r2SCAN ΔSCF predicts that a hydroxyl's O at interstitial H (charge +1) in amorphous multicomponent oxide with In, Ga and Zn cations in a mole ratio of 1:4:1 (remark: a learned potential made the glass; without the cell's charged background, about 0.2 eV higher per unit of positive charge; some sites include a lasting rearrangement of the glass) has a mean shift in O 1s core-electron binding energy (ΔCEBE) across 8 sites, measured from the oxygen average in the defect-free film of 1.31 eV, an O 1s core-level binding energy shift relative to the O average in the defect-free film (minimum over 8 sites) of 0.59 eV and an O 1s binding energy minus its mean over O atoms in the defect-free film, highest of 8 sites of 1.79 eV.
harmonic transition-state theory on optB88-vdW//rev-vdW-DF2 predicts that the decomposition of adsorbed Ta(NH3)F4 to adsorbed Ta(NH3)F3 and adsorbed F on the nitrogen-terminated (10-11) face of ε-TaN (remark: the same calculation in rev-vdW-DF2 missed its lab check on barriers; the barrier may be too low, as DFT didn't follow the whole path) has a decadic logarithm of the forward rate coefficient in s⁻¹ at 200 °C of 10.4, a decadic logarithm of the forward rate coefficient in s⁻¹ at 300 °C of 10.8, a decadic logarithm of the forward rate coefficient in s⁻¹ at 400 °C of 11.1 and a log10 of the reverse rate constant in s⁻¹ at 300 °C, per site at unit coverages of 6.6.
r2SCAN+rVV10 predicts that Ru(EtCp)2 adsorbed on α-cristobalite SiO2(101) with 2.4 OSiMe3 and 2.4 OH per nm² (molecularly adsorbed at 0.61 per nm²) (remark: one of several forms of this termination) has a distortion energy of the surface on adsorption of 0.09 eV, an adsorbate contribution to the deformation energy of 0.06 eV, an interaction energy of the deformed adsorbate and surface of -0.79 eV and a nonlocal dispersion component of E_ads of -0.52 eV.
ωB97M-V//ωB97X-D3(BJ) predicts that the gas-phase abstraction Rh(Me-amd)(CO)2 + H → Rh(CH3NC(CH2)NCH3)(CO)2 + H2 (Me-amd: N,N'-dimethylacetamidinate) has a κ_Eck at 100 °C for the highest-lying TS of 4.9, a κ_Eck at 200 °C for the highest-lying TS of 2.6, a κ_Eck at 300 °C for the highest-lying TS of 1.9 and a κ_Eck at 400 °C for the highest-lying TS of 1.6.
LDA predicts that Ba-doped m-Hf0.5Zr0.5O2 (P21/c), 3.12 cat% Ba, with 1.56% compensating O vacancies (in-plane cell vectors of the polar phase's (111) plane scaled by +1% biaxial strain, own orientation of lowest energy, one special quasi-random Zr16Hf15BaO63 cell) (remark: not checked against measurements) has a minimum pseudocubic lattice parameter of 4.896 angstrom, an intermediate-length cell edge in the pseudocubic setting of 5.052 angstrom and a maximum pseudocubic lattice parameter of 5.266 angstrom.
transition-state theory on HSE06-D3(BJ)//r2SCAN+rVV10 gives PCl3 adsorbed on amorphous Al2O3 surface with an OH density of 7.2 nm⁻² (1.11 nm² supercell, gas pressure 10 Pa) (remark: not checked against measurements; includes a surface proton's move; one patch of a glass that a learned potential made; the slab has a lower form) a log10 of the equilibrium fractional coverage of the molecular (non-dissociated) precursor state at 250 °C, ignoring its reactions of -5.2.
ωB97M-V/SMD//B3LYP-D4 gives the second transition state in the aqueous cleavage of the Ge-O bond of Ge(OH)2F-OSiH3 (a cluster model of SiGe's oxide) by H2O2 (keeping its O-O bond) (3 further explicit waters, etchant at 1 mol/L, associative path; at this point: H transfer) a Ge-O Wiberg bond order (bond to the leaving group) of 0.47, an IAO atomic charge at the Ge centre of 1.76 e and a leaving O atom charge (IAO) of -0.89 e.
B3LYP-D4/C-PCM predicts that the intermediate in the aqueous oxidation of the Ge-H bond of Ge(SiH3)F2-H (a cluster model of SiGe) by peracetic acid (3 further explicit waters, etchant at 1 mol/L, multistep oxidation; at this point: adduct) has a Ge–H distance to the leaving group of 1.533 angstrom, a Ge–O bond distance (new bond) of 2.102 angstrom and a new bond–leaving group bond angle of 83 degrees.
HSE06 predicts that a Si vacancy with added H near the interface of HfO2/SiO2 on Si0.75Ge0.25(001) strained to Si (3.1 Å below interface 1 on the Si0.75Ge0.25 side, top SiO2/Si0.75Ge0.25(001) interface) (remark: one site in one model) has a net spin magnetic moment in charge state -2 of 1 Bohr magnetons, a length of the shortest bond formed by the H atom, with Si, charge state -2 of 1.489 angstrom, an IAO-based partial atomic charge on H at total charge -2 of -0.06 e and a Hirshfeld spin on the main spin-bearing atom, Si, q = -2 of 0.24 Bohr magnetons.
r²SCAN gives an O atom (bonded to 3 In and 1 Zn; 2.62 Å from the defect) at interstitial H (charge -1; as H on metal; nearest metals Ga at 1.6 Å, In at 2.1 Å, In at 2.7 Å, Zn at 3.3 Å and In at 3.4 Å) in amorphous InGaZnO4 (remark: not checked against measurements; a learned potential made the glass; usually not the lowest form at this charge; without the cell's charged background, about 0.2 eV higher per unit of positive charge; with the core hole its sign may differ) an O 1s XPS binding energy shift (initial-state approximation) referenced to the mean of all O sites in the defect-free film of -0.24 eV and an initial-state contribution to the O 1s binding energy shift, referenced to the same atom with no defect present of -0.12 eV.
HSE06 on r2SCAN geometries gives a Ga atom (neighbours O at 1.82, 1.83 and 1.88 Å; nearest metal Zn at 2.63 Å; 2.72 Å from the defect) with the most spin in its sphere at an O vacancy holding one H (charge 0; as H on metal; the missing O was bonded to 1 Ga and 2 Zn; nearest metals Zn at 1.5 Å, Zn at 2.1 Å, Ga at 2.7 Å, Ga at 3.0 Å and Ga at 3.4 Å) in gallium zinc oxide (amorphous, 1 Ga per 1 Zn) (remark: a learned potential made the glass; this form is never the stable one in HSE06) a s-like net spin within the atom's PAW radius of 0.093 electrons, a p-orbital spin population in the atom's PAW sphere of 0.111 electrons and a local d spin magnetization in the PAW sphere of 0.015 electrons.
RPBE//r2SCAN+rVV10 predicts that the reaction N(g) → N(surface) on initially unpassivated copper (111) surface with nitrogen adsorbed to an areal density of 18.2 atoms/nm² (0.66 nm² supercell) (remark: r2SCAN+rVV10 missed its lab check; a rebuilt layer, which a real surface needn't reach) has a mean energy change of the reaction on going from zero to this coverage of -3.45 eV.
ωB97M-V//r2SCAN+rVV10 gives the reaction Zn(C2H5)2(g) → ZnC2H5* + C2H5* (dissociative adsorption; ZnC2H5 goes to the P atom and C2H5 to the In atom) at two bonded surface atoms (bare In and bare P) on bare InP(111)A(2×2) slab (1.80 nm² supercell) (remark: not checked against measurements) an adsorption energy before reaction, E(adsorbed) − E(separated) of -0.77 eV and a reaction energy ΔE, separated reactants → product of -2.04 eV.
harmonic transition-state theory on rev-vdW-DF2 predicts that the cyclo[C(CH2CH3)(SiH2)CHCHCHCH](ad) → C2H5C5H4(ad) + SiH2(ad) step on the Si termination of IrSi(011) (unit cell with b < a < c) (remark: this method missed its lab check on barriers) has a decadic logarithm of the forward rate coefficient in s⁻¹ at 200 °C of 2.8, a decadic logarithm of the forward rate coefficient in s⁻¹ at 300 °C of 4.7, a decadic logarithm of the forward rate coefficient in s⁻¹ at 400 °C of 6.1 and a log10 of the reverse rate constant in s⁻¹ at 300 °C, per site at unit coverages of 4.4.
PBE0-D3(BJ) on r2SCAN+rVV10 geometries predicts that one Ne atom in non-crystalline Si3N4 (guest in the most stable position of one cell, its centre 2.59 Å from the nearest atom of the empty glass, nearest guest–host pair Ne–N at 2.63 Å) (remark: not checked against measurements; a learned potential made the glass) has an insertion energy (from the gas phase, negative when bound) of 0.27 eV.
r2SCAN+rVV10 gives an unsupported 4-cation-layer (010) slab cleaved from ferroelectric o-Hf0.5Zr0.5O2 (Pca21) (polarization along c, alternating Hf and Zr planes, 2 O per 27 Å² cell on each surface replaced by 2 F each) (remark: not checked against measurements; it may have no barrier to the lower form; only metastable; the k-mesh can miss a band edge) an E_vac − E_VBM at the surface with the higher E_vac of 9.86 eV, an ionization energy (IE) on the side with the lower vacuum energy of 7.76 eV, an electron affinity of the surface with the higher vacuum level of 5.41 eV, a depth of the conduction band minimum below the lower of the two surface vacuum levels of 3.32 eV and a calculated E_g (counting any surface states) of 4.4 eV.
r2SCAN + a Boltzmann-Landauer line model gives a polycrystalline fluorite NiSi2 interconnect line with no liner (aspect ratio of 2, T = 295 K, totally diffuse walls, grain length matching line width) (remark: not checked against measurements; some of the line model's inputs missed their lab checks; the comparison may favor copper; the grain boundaries' resistance may not be converged) a resistance ratio versus Cu with 1 nm liner at 10 nm trench width of 4.87, a resistance ratio versus Cu with 1 nm liner at 20 nm trench width of 6.06 and a resistance ratio versus Cu with 1 nm liner at 50 nm trench width of 6.77.
ωB97X-D3(BJ) predicts that gaseous NiI(NH2)⁺ (doublet, rearranged, cation of: amidoiodonickel) (remark: a ground state's spin is unsure) has a Hirshfeld charge on Ni of 0.45 e, a Hirshfeld charge on I of 0.36 e, a Hirshfeld spin population on the Ni atom of 0.93 and a Hirshfeld spin population on the I atom of 0.04.
r2SCAN+rVV10 gives the reaction Si-O + H2O → Si-OH + H-O of one molecule with one Si-O bond in non-crystalline Si4O5N2 (at one 1.67 Å bond picked for a low product, with the attacked Si bonded to 3 O and 1 N, and the leaving O to 2 Si at an angle of 91° to the bond, before the molecule comes) (remark: a learned potential made the glass) a net Bader charge of the silicon atom under attack of 3.21 e and a Bader charge on the leaving O atom of -1.62 e.
binary-encounter-Bethe (BEB) theory on Hartree-Fock orbitals with an ωB97M-V threshold gives gaseous ZnEtPh (name: ethyl(phenyl)zinc) (remark: not checked against measurements) a total ionization cross section at an incident electron energy of 70 eV of 21.0 Å², a total ionization cross section at an incident electron energy of 100 eV of 20.5 Å², a total ionization cross section at an incident electron energy of 200 eV of 16.5 Å², a total ionization cross section at an incident electron energy of 500 eV of 9.97 Å² and a total ionization cross section at an incident electron energy of 1000 eV of 6.16 Å².
HSE06 predicts that Ni on Ga's site in wurtzite GaN (space group P63mc) (in its lowest form at each charge) (remark: not checked against measurements) has a (0/−1) level relative to the valence band maximum of 1.69 eV, a linear pressure coefficient of ε(0/-1) − E_VBM of 15 meV/GPa and a shift per unit pressure of the (0/-1) trap depth measured from the conduction band edge, E_C − E_T of 23 meV/GPa.
HSE06 + Boltzmann transport with a constant relaxation time gives TaPt3 (space group P2_1/m) (r²SCAN geometry, a < b < c setting) (remark: the same calculation in r2SCAN missed its lab check on Hall coefficients for a constant mean free path; a component's sign depends on the scattering that is assumed; so anisotropic that a polycrystal's value can lie far from the mean) an ordinary Hall coefficient R_0 in the weak-field limit at 295 K, averaged over directions (negative for electron-like carriers) of 0.318 ×10⁻¹⁰ m³/C.
a collision-limit estimate on PBE0-D3(BJ) gives the gas-phase reaction [GaCl2(OH)]2 → 2 GaCl2(OH) (remark: not checked against measurements) a log10 of an upper bound on the high-pressure rate constant in s⁻¹ at 200 °C of -1.3, a log10 of an upper bound on the high-pressure rate constant in s⁻¹ at 300 °C of 2.5 and a log10 of an upper bound on the high-pressure rate constant in s⁻¹ at 400 °C of 5.2.
PBEsol gives a 5-atom Pt cluster on Ir(111) (lowest form found, unreacted with the surface) (remark: the same calculation in r2SCAN+rVV10 missed its lab check; a larger cell may hold a lower, longer shape) an island binding energy per atom with respect to well-separated adatoms (> 0 if bound) of 0.50 eV, an energy to remove one atom from the cluster as an isolated adatom of 0.93 eV, an excess energy per atom relative to the bulk metal of 0.51 eV and a dissociation energy into adsorbed 3-atom and 2-atom clusters of 1.07 eV.